Calculated properties

tetragonal Ba3Ru2O7 (I4/mmm, No. 139), -1% uniaxial strain along [001]
functional: PBEsol
lattice constant a: 3.973 Å
lattice constant c: 21.11 Å
density: 7.238 g/cm³
mean distance to the nearest neighbour: 2.170 Å
shortest distance from O to its first shell of neighbours: 1.986 Å
longest distance from O to its first shell of neighbours: 2.017 Å

monoclinic Ti3MoSi3Ge (Pm, No. 6)
functional: r2SCAN
lattice constant a: 4.461 Å
lattice constant b: 3.536 Å
lattice constant c: 7.498 Å
density: 5.566 g/cm³
mean distance to the nearest neighbour: 2.562 Å
β of the conventional cell: 90.05 °

ThCr2Si2-type BaRh2As2 (I4/mmm)
functional: r2SCAN
volume: 21 Å³/atom

orthorhombic ordered Sn0.5Ge0.5Te (Imma, No. 74)
functional: LDA
formation energy: -0.2 eV/atom

hexagonal ordered GaSe0.5S0.5 (P63mc, No. 186), -1.5% biaxial strain in the (0001) plane
functional: PBEsol+D3(BJ)
hole mass (harmonic mean over directions): 0.310 m_e
energy relative to the unstrained cell: 4.549 meV/atom
mean in-plane stress, positive in tension: -2.113 GPa

cubic ErNbMo4 (F-43m, No. 216)
functional: PET-OMat-S (machine-learned potential)
remark: without LO-TO splitting
highest zone-center phonon frequency: 321 cm-1

hexagonal Zn4As2Se (P-6m2, No. 187)
functional: PBEsol
volume: 23 Å³/atom

orthorhombic Hg2Zn2SeSTe2 (Pmm2, No. 25)
functional: PET-OMAD-S (machine-learned potential)
formation energy: -0.3 eV/atom

trigonal In4TeSeS2 (P3m1, No. 156), P3m1 order with 12% unlike pairs
functional: PET-OMat-S+D3(BJ) (machine-learned potential)
volume: 29 Å³/atom

cubic TlCl (Pm-3m, No. 221)
functional: PBEsol
bulk modulus: 30 GPa
expt.: bulk modulus = 24.04 GPa (CsCl type, single crystal, 300 K, adiabatic, ultrasonic pulse)

FeGa2 (P4/mmm), on the lattice of FeSi2
functional: PBEsol
net magnetic moment: 0.1 μB/atom

trigonal ScLuAl2O6 (P-3m1, No. 164)
functional: r2SCAN
hole mass (harmonic mean over directions): 1.112 m_e

monoclinic MgSnO2 (Pm, No. 6)
functional: PET-OMat-S (machine-learned potential)
volume: 17 Å³/atom

Ge2SnSiO8 (Pm), +1% biaxial strain in the (001) plane
functional: rigid-ion Morse (force field)
volume: 10 Å³/atom

wurtzite AlP (P63mc)
functional: GFN1-xTB (tight binding)
transverse speed of sound in a polycrystal: 4.075 km/s
elastic Debye temperature: 485.5 K
expt.: AlP (F-43m): Debye temperature = 687 K (300 K)

orthorhombic KFeHf2O6 (Amm2, No. 38)
functional: r2SCAN
remark: not the ground state
formation energy: -2.7 eV/atom